{"compound": "amorphous S0.59Ge0.3Sb0.11", "method": "r2SCAN+rVV10", "remark": "a learned potential made the glass", "density [g/cm³]": 3.395, "Young's modulus [GPa]": 23.0, "mean coordination": 2.69, "mean bond length [Å]": 2.327, "formation energy [eV/atom]": -0.239}
{"compound": "amorphous Ge40Te37S23", "method": "r2SCAN", "remark": "a learned potential made the glass", "static dielectric constant": 22.7}
{"compound": "amorphous hafnium silicon oxynitride (Hf0.62Si0.38O1.455N0.364)", "method": "r2SCAN+rVV10", "remark": "a learned potential made the glass", "density [g/cm³]": 7.033, "Young's modulus [GPa]": 129, "mean coordination of the cations": 5.32, "mean bond length [Å]": 1.992, "formation energy [eV/atom]": -2.97}
{"compound": "amorphous Ti0.52Al0.48O1.76", "method": "r2SCAN+rVV10", "remark": "a learned potential made the glass", "density [g/cm³]": 3.664, "Young's modulus [GPa]": 138, "mean coordination of the cations": 5.20, "mean bond length [Å]": 1.890, "formation energy [eV/atom]": -3.26}
{"compound": "amorphous Co0.87Hf0.13", "method": "r2SCAN", "remark": "a learned potential made the glass", "density [g/cm³]": 10.18, "mean coordination": 12.6, "mean bond length [Å]": 2.592, "formation energy [eV/atom]": -0.0115}
{"compound": "amorphous silicon zirconium oxynitride (Si0.93Zr0.07O0.348N1.101)", "method": "r2SCAN", "remark": "a learned potential made the glass", "static dielectric constant": 8.45}
{"compound": "amorphous Zn0.53Sn0.39Zr0.08O1.47", "method": "r2SCAN+rVV10", "remark": "a learned potential made the glass", "density [g/cm³]": 6.093, "Young's modulus [GPa]": 118, "mean coordination of the cations": 5.13, "mean bond length [Å]": 2.046, "formation energy [eV/atom]": -1.86}
{"compound": "amorphous Y0.61Zr0.39O1.7", "method": "r2SCAN with HSE06's shift", "remark": "a learned potential made the glass", "calculated Tauc gap [eV]": 5.31, "refractive index at 633 nm": 2.041}